First-principles data

Q: What does LAK ΔSCF on r2SCAN geometries give for an O atom (bonded to 2 Hf at 2.01 to 2.18 Å and 1 Ta at 2.03 Å; 2.2 Å from the defect's centre; 2.1 Å into the amorphous HfO2 from the electrode's outer plane) at interstitial H (1.8 Å into the amorphous HfO2 from the electrode's outer plane) in a stack of amorphous HfO2 film with TaN(001) top and bottom electrodes and 4.8 × 10¹⁴ cm⁻² of extra oxygen (remark: atoms' shifts narrowly missed their lab check; one small model of the interface; the stack has a lower, rebuilt form; the oxide's binding energies are probably too high)?
A: The O 1s BE (vs. EF, calibrated to one measured line) is 530.28 eV.

Q: What does DFT (r2SCAN) give for an O atom (neighbours Ga at 1.86 Å (which has 4 O), Zn at 2.02 Å (4 O), In at 2.24 Å (5 O), In at 2.43 Å (6 O); 2.14 Å from the defect) at an O vacancy (charge +2; the missing O was bonded to 2 In and 1 Ga; nearest metals In at 2.0 Å, Ga at 2.1 Å, In at 2.7 Å, Zn at 3.1 Å and Ga at 3.1 Å) in amorphous mixed oxide of indium, gallium and zinc in the atomic proportions 4:1:1 (remark: not checked against measurements; a learned potential made the glass; without the cell's charged background, about 0.2 eV higher per unit of positive charge; with the core hole its sign may differ)?
A: The initial-state ΔBE(O 1s) vs. the O mean in the defect-free film is 0.71 eV and the ΔEB(O 1s, initial state) with respect to the same site in the defect-free cell is 0.83 eV.

Task: estimate the G0W0@ωB97X-D3(BJ)//ωB97X-D3(BJ) result for gaseous GeCl3(OAc) (name: (acetato)trichlorogermane).
Answer: BE of occupied level 13 (levels counted from the highest, degeneracies grouped) 16.8 eV, BE of occupied level 14 (levels counted from the highest, degeneracies grouped) 17.3 eV and BE of occupied level 15 (levels counted from the highest, degeneracies grouped) 17.8 eV

Q: What does harmonic transition-state theory on optB88-vdW//rev-vdW-DF2 give for the reaction Hf(MeCp)N* → Hf(MeCp)* + N* on Hf/N-terminated HfN(100) (remark: the same calculation in rev-vdW-DF2 missed its lab check on barriers; the saddle has no imaginary mode on a rigid slab)?
A: The log10 of the forward rate constant in s⁻¹ at 200 °C is -15.8, the log10 of the forward rate constant in s⁻¹ at 300 °C is -10.9, the log10 of the forward rate constant in s⁻¹ at 400 °C is -7.4 and the log10(k_rev/s⁻¹) at 300 °C, per site at unit coverages is 10.7.

Task: estimate the rev-vdW-DF2 result for the reaction NiCp2* → Ni(cyclo[CCHCHCHCH])(Cp)* + H* on Ni/Si-terminated NiSi(111) precovered with 7.8 Ni per nm² (surface cell area 1.54 nm²) (remark: this method missed its lab check on clean surfaces' barriers; the barrier may be far too high, as the path may not begin at the reactant's lowest pose).
Answer: apparent activation barrier, referenced to the gas-phase reactant -2.02 eV

Task: estimate the CCSD(T)//ωB97X-D3(BJ) result for the gas-phase dissociation Se(NH2)(NEt2) → Se(NH2) + NEt2 (remark: not checked against measurements).
Answer: bond dissociation energy (BDE) at 0 K 2.01 eV

Task: estimate the hybrid DFT (HSE06) result for a F-for-O substitution neighboring a Nb-for-Zr substitution in m-ZrO2 (charge 0, spin 1, on the O site with 3 Zr at a mean 2.09 Å, about C1 symmetry, nucleus: Zr with 7 O at 2.06 to 2.27 Å, 3.38 Å from the atom with the most spin) (remark: hardly checked against measurements for such a metal; the isotropic part lacks core polarization).
Answer: ⁹¹Zr anisotropic hyperfine coupling constant b (A∥ = a + 2b) 0.24 MHz

Task: estimate the r2SCAN+rVV10 result for the reaction Sr-O + HCl → Sr-Cl + H-O of one molecule with one Sr-O bond in SrTiO3 in non-crystalline form (one representative 2.5 Å Sr–O bond, attacked Sr bonded to 8 O, leaving O bonded to 1 Ti and 3 Sr at 94°, 106° and 114° to the bond, product state) (remark: a learned potential made the glass; other bonds change too; the molecule falls apart with no barrier; the attacked bond doesn't fully break).
Answer: internuclear distance r between the attacked strontium and the leaving oxygen 2.85 Å, Sr–Cl distance (attacked atom to the molecule's Cl) 3.00 Å, Cl(molecule)–H(transferred) distance 2.14 Å and distance of the transferred hydrogen atom from the leaving oxygen atom 0.98 Å

Task: estimate the hybrid DFT (HSE06) result for interstitial Mo in α-Al2O3 [R-3c] (charge +1, spin 1/2, about Ci symmetry, nucleus: Mo with 6 O at 2.12 to 2.14 Å and 2 Al at 2.26 Å, part of the defect and with the most spin).
Answer: Voronoi spin population of the atom 0.763 electrons, s-orbital spin population in the atom's PAW sphere 0.002 electrons, p-projected spin magnetization within the atom's PAW sphere -0.001 electrons, Nd↑ − Nd↓ in the atom's PAW sphere 0.670 electrons and atomic f spin population ρf (PAW sphere) 0.001 electrons

Task: estimate the HSE06 on r2SCAN geometries result for a Zn atom (bonded to 4 O at 1.94 to 2.01 Å) (the higher in coupling of 2 such) in amorphous Ga-Zn oxide (Ga:Zn = 1:5) (defect-free, quenched sample 5) (remark: such values missed their lab check; a learned potential made the glass).
Answer: ⁶⁷Zn C_Q 16.9 MHz

Task: estimate the DFT (r2SCAN) result for He at a vacancy trap on the Ru sublattice of RuSi [No. 221] (He adjacent to 8 Si and 6 Ru).
Answer: smallest ħω of the three localized He modes in a rigid host lattice 78 meV, intermediate ħω of the three localized He modes in a rigid host lattice 78 meV and highest vibrational mode energy ħω of He (host atoms fixed) 78 meV

Task: estimate the r2SCAN+rVV10 result for one H2O molecule in amorphous La2Si2O7 (at one cell's bottleneck, in a ring of 2 La, 3 Si and 5 O atoms, centred 1.29 Å from the nearest atom of the undisturbed glass, closest contact H to O 1.82 Å, at the transition state) (remark: a learned potential made the glass; bonds of the glass change; for the intact gas, which may also react with the glass; a lower path may be missing).
Answer: highest harmonic eigenfrequency of the guest with the glass immobilised 3680 1/cm, 2nd largest harmonic wavenumber of the guest species with the host immobilized 3370 1/cm, harmonic vibrational frequency of the guest's 3rd highest mode with the glass atoms frozen 1620 1/cm, harmonic vibrational frequency of the guest's 4th highest mode with the glass atoms frozen 730 1/cm, harmonic vibrational frequency of the guest's 5th highest mode with the glass atoms frozen 590 1/cm and harmonic vibrational frequency of the guest's 6th highest mode with the glass atoms frozen 460 1/cm

Task: estimate the rev-vdW-DF2 result for the band of the bend of OH bonded to Hf and two La (the 2nd highest in wavenumber of 4 such; one mode per cell) at the reacting site after the step O-HfCl3* + H2O → O-HfCl2(OH)* + HCl (earlier: HfCl4 binds at O-H and loses Cl as HCl) on hydroxyl-covered (0001) facet of hexagonal-phase La2O3 (10.0 OH/nm²) (cell area 1.2 nm²) (remark: such values missed their lab check in r2SCAN+rVV10; one of several forms of this termination; the product may have lower forms).
Answer: harmonic frequency 788 1/cm

Task: estimate the HSE06-D3//r2SCAN+rVV10 result for SiMe3Cl adsorbed on bare 4H-SiC(11-20) (not dissociated, surface concentration 0.93E14 cm-2) (remark: the same calculation in r2SCAN+rVV10 missed its lab check; at best metastable, as a reacted form is lower in r2SCAN+rVV10).
Answer: energy of adsorption, negative when adsorption is favorable -1.09 eV

Q: What does r2SCAN+rVV10 give for a short-circuited Pt(111)/wurtzite Al0.67Sc0.33N(0001)/Pt(111) capacitor (8 cation planes thick, ordered alloy with zigzag chains of the rarer cation, fcc Pt strained to fit the film, abrupt single-domain model, polarized from bottom to top, with one N moved from the film's outermost layer into the electrode at the bottom interface, one per 55 Å², neutral cell, planes counted from the interface that the polarization points away from) (remark: not checked against measurements; an electrode reconstructed)?
A: The cation ⟨q_Bader⟩ in cation layer 7 is 2.23 e and the cation ⟨q_Bader⟩ in cation layer 8 is 2.19 e.

Q: What does binary-encounter-Bethe (BEB) theory on G0W0 levels//ωB97X-D3(BJ) give for gaseous Ru(allyl)(CO)3 (name: (allyl)tricarbonylruthenium) (remark: not checked against measurements)?
A: The σ_ion (total, electron impact, 50 eV) is 21.3 Å², the σ_ion (total, electron impact, 70 eV) is 23.0 Å², the σ_ion (total, electron impact, 100 eV) is 22.9 Å², the σ_ion (total, electron impact, 200 eV) is 18.8 Å², the σ_ion (total, electron impact, 500 eV) is 11.4 Å² and the σ_ion (total, electron impact, 1000 eV) is 6.98 Å².

Task: estimate the r2SCAN-D4//ωB97X-D3(BJ) result for the reactant complex of the gas-phase protolysis Sc(N(CH3)2)3 + N2H4 → Sc(N(CH3)2)2(NH2NH) + HN(CH3)2 (singlet) (remark: not checked against measurements).
Answer: relative enthalpy at 298 K (vs. separated reactants) -115.2 kJ/mol

Q: What does DFT (r2SCAN) give for Cd on Nb's site in Nb2N [P-31m] (remark: not checked against measurements)?
A: The defect formation energy of dissolved Cd, chemical potentials fixed by bulk Cd and bulk Nb is 3.08 eV.

Q: What does BEEF-vdW + harmonic transition-state theory on rescaled rev-vdW-DF2 geometries and vibrations give for inward diffusion of N at the Si-terminated IrSi(011) surface (axes b < a < c, the most weakly bound atom of an adsorbed layer of 5.1 N atoms/nm² (4 per cell), with the others left on the surface, from its most stable site on the surface to that up to 2.15 Å deep) (remark: not checked against measurements; the layer reconstructs the surface, and other reconstructions may be lower; metastable, as a structure with two adatoms bonded lies lower; a whole plane shifted sideways, so it may depend on the slab's size; the saddle leads to a state with another adatom moved)?
A: The log10 k (k in s⁻¹) at 200 °C is -14.3, the log10 k (k in s⁻¹) at 300 °C is -9.5 and the log10 k (k in s⁻¹) at 400 °C is -6.2.

Q: What does harmonic transition-state theory on optB88-vdW//rev-vdW-DF2 give for the adsorbate reaction HI* + O* ⟶ OH* + I* on the (111) surface of copper (remark: the same calculation in rev-vdW-DF2 missed its lab check on barriers; probably too high; no saddle, as the path falls straight to the products)?
A: The log10 k_fwd (s⁻¹ per site, unit coverages) at 200 °C is 13.0, the log10 k_fwd (s⁻¹ per site, unit coverages) at 300 °C is 13.1 and the log10 k_fwd (s⁻¹ per site, unit coverages) at 400 °C is 13.1.

Task: estimate the r2SCAN+rVV10 result for Hf0.5Zr0.5O2:(Y,P) in the polar Pca2₁ phase, on 6.25% and 6.25% of cation sites respectively (zero stress, one Hf14Zr14Y2P2O64 special quasirandom structure (SQS)).
Answer: unit-cell volume per cation site 33.99 Å3 and d_polar, anion average, referenced to fluorite sites 0.247 Å

Task: estimate the HSE06 on r2SCAN geometries result for an In atom (bonded to 6 O; to 5 O without the defect; 2.63 Å from the defect) at interstitial H (charge +1; as a hydroxyl; nearest metals In at 2.6 Å, Zn at 2.7 Å, In at 2.7 Å, Ga at 2.7 Å and In at 3.0 Å) in amorphous In-Ga-Zn oxide (In:Ga:Zn = 2:1:2) (remark: such values missed their lab check, which had only other elements; a learned potential made the glass).
Answer: ¹¹⁵In nuclear quadrupole coupling constant (C_Q) 303 MHz

Q: What does HSE06+D3(BJ) give for an S vacancy with added 2 H near the interface of amorphous HfO2 on monolayer WS2 (1.5 Å into the monolayer WS2 from interface 1) (remark: one site in one model; its depth differs with its charge; this method missed its lab check)?
A: The isotropic part of the 183W hyperfine tensor at the atom with the largest spin, charge state 0 is -14.7 MHz.

Q: What does hybrid DFT (HSE06) give for the Si_C substitutional defect near the SiO2-on-4H-SiC polar-face interfaces (model 3) (interface 2: SiO2 on the (000-1) C-polar face of 4H-SiC, site 0.5 Å into the 4H-SiC, 4 Si neighbours) (remark: one site in one model)?
A: The net spin polarization N↑ − N↓ in charge state +1 is 1 μ_B, the nearest-neighbor distance of the Si atom, to O, charge state +1 is 1.598 Å, the net atomic charge on the Si atom from IAO population analysis, charge state +1 is 0.56 e and the largest atomic Hirshfeld spin population, on Si, charge state +1 is 0.25 μ_B.

Task: estimate the HSE06 ΔSCF on r2SCAN+rVV10 geometries result for a Cl atom (bonded to Cl, and to Si of the surface) of intact adsorbed Cl2 on bare (0001) β-Si3N4 (surface coverage 0.67 nm⁻²) (remark: its lab check passed, but had no case like this; the surface is metastable, as it has a lower form; at best metastable, as a reacted form is lower; less sure, as electrons probably drifted into a level that the hole pulls down).
Answer: Cl 2p3/2 binding energy (referenced to the vacuum level of the adsorbate-free surface, calibrated to one measured line) 206.84 eV

Task: estimate the PBE0-D3(BJ) on r2SCAN+rVV10 geometries result for the reaction Si-O + CH3OH → Si-OCH3 + H-O of one molecule with one Si-O bond in HfSiO4 in non-crystalline form (attack on Si in one SiO4 unit, breaking a representative 1.63 Å bond to the O that bridges 1 Si and 1 Hf at 137°) (remark: a learned potential made the glass; the attacked bond doesn't fully break).
Answer: calculated zone-center band gap of the reacted supercell 6.56 eV

Task: estimate the B3LYP-D4/C-PCM result for the second intermediate in the aqueous cleavage of the Ge-Ge bond of Ge(OGeH3)2(GeH3)-GeH3 (a cluster model of germanium under its native oxide) by HF2⁻ (3 further explicit waters, etchant at 1 mol/L, direct path with no adduct; at this point: with the bond broken and a new group on the center).
Answer: Ge–Ge distance to the leaving group 4.702 Å

Task: estimate the harmonic transition-state theory on optB88-vdW//rev-vdW-DF2 result for the reaction Al(CH2CHCH2)(CH3)* → Al(CH2CHCH2)* + CH3* on Al-terminated Ni2Al3(10-11) (remark: the same calculation in rev-vdW-DF2 missed its lab check on barriers; the barrier may be too low, as DFT didn't follow the whole path).
Answer: log10 of the forward rate constant in s⁻¹ at 200 °C 5.7, log10 of the forward rate constant in s⁻¹ at 300 °C 6.8, log10 of the forward rate constant in s⁻¹ at 400 °C 7.6 and log10(k_rev/s⁻¹) at 300 °C, per site at unit coverages 4.5

Task: estimate the DFT (r2SCAN) result for a native Ni interstitial in Ni2Si [No. 62] (remark: not checked against measurements).
Answer: migration volume along b 0.6 Å3 and harmonic transition state theory (hTST) attempt frequency for jumps along b 3.8 THz

Task: estimate the HSE06 on r2SCAN geometries result for an O atom (bonded to 2 In and 2 Zn at 1.89 to 2.18 Å) in amorphous In-Zn oxide (In:Zn = 2:1) (defect-free, quenched sample 5) (remark: such values missed their lab check; a learned potential made the glass; the sign means little, as η is near 1).
Answer: ¹⁷O quadrupolar coupling constant C_Q 1.88 MHz

Task: estimate the DFT (r2SCAN) result for extra C atom at an interstitial site near the amorphous SiO2/amorphous InGaZnO4 interface (d = 1.4 Å into a-InGaZnO4 (interface 2), coordination 1 Ga + 2 O for charge +2 and 2 O + 1 Zn for charge 0) (remark: one site in one model; the glass itself may hold the carrier; includes a wider rearrangement of the stack; the defect moves or rebonds away from this site; not converged with the cell's size; the same calculation in HSE06 missed its lab check).
Answer: trap energy ET − EV for the +2/0 transition, with respect to the a-InGaZnO4 valence band 1.34 eV

Q: What does DFT (PBEsol) give for a single Sn adatom at a close-packed step on vicinal V(110)?
A: The relative energy of the lower-edge step site (terrace = 0) is -0.943 eV.